amorphous Si3N4 surface with 4.3 F atoms and 4.3 NH groups per nm², Mo(CO)6 adsorbed, slab cell with a surface area of 1.16 nm² / r²SCAN+rVV10 (remark: one patch of a glass that a learned potential made; the slab has a lower form) / shortest distance from the molecule's O to the surface's H 2.29 Å / net Bader charge of the adsorbed molecule -0.01 e
methylated amorphous SiO2 (a model of SiOCH), with 2.8 Si-CH3 and 1.4 OH per nm², acetone adsorbed, 1.45 nm² cell / r²SCAN+rVV10 (remark: one patch of a glass that a learned potential made; the slab may have a lower form) / shortest distance from the molecule's O to the surface's H 1.70 Å / net Bader charge of the adsorbed molecule 0.03 e
amorphous TiO2 with 4.1 OH/nm², MoO2Cl2 adsorbed on a full inhibitor layer of bis(dimethylamino)dimethylsilane (bound by SiMe2(NMe2)2 + H* → SiC4H12N* + C2H7N; 2.0 per nm²), less one molecule per cell,, slab cell with a surface area of 1.46 nm² / r²SCAN+rVV10 (remark: one patch of a glass that a learned potential made) / shortest distance from the molecule's O to the surface's H 1.89 Å / shortest distance from the molecule's Cl to the surface's Ti 2.57 Å / shortest distance from the molecule's Mo to the surface's O 2.02 Å / height of the precursor's Mo above the undisturbed layer's top heavy atom -0.9 Å / net Bader charge of the adsorbed molecule -0.12 e
amorphous MoO3 with 4.1 × 10¹⁴ OH/cm² (model of Mo native oxide), tricarbonyl(1,3-cyclohexadiene)ruthenium adsorbed, slab cell with a surface area of 1.46 nm² / r²SCAN+rVV10 (remark: an electron probably moves on adsorption; one patch of a glass that a learned potential made) / shortest distance from the molecule's O to the surface's H 2.15 Å / net Bader charge of the adsorbed molecule 0.12 e
amorphous Al2O3 with 7.2 OH per nm², Mo(CO)6 adsorbed on a full inhibitor layer of bis(dimethylamino)dimethylsilane (bound by SiMe2(NMe2)2 + H* → SiC4H12N* + C2H7N; 1.8 per nm²), less one molecule per cell,, 1.11 nm² cell / r²SCAN+rVV10 (remark: one patch of a glass that a learned potential made; the slab has a lower form) / shortest distance from the molecule's O to the surface's H 2.24 Å / height of the precursor's Mo above the undisturbed layer's top heavy atom 0.3 Å / net Bader charge of the adsorbed molecule -0.04 e
amorphous Ta2O5 with 4.7 OH/nm², tris(acetylacetonato)ruthenium adsorbed, slab cell with a surface area of 1.27 nm² / r²SCAN+rVV10 (remark: crowded by its periodic images; one patch of a glass that a learned potential made; the slab has a lower form) / shortest distance from the molecule's O to the surface's H 1.71 Å / elongation of the molecule's most stretched Ru-O bond on adsorption 3 % / net Bader charge of the adsorbed molecule 0.08 e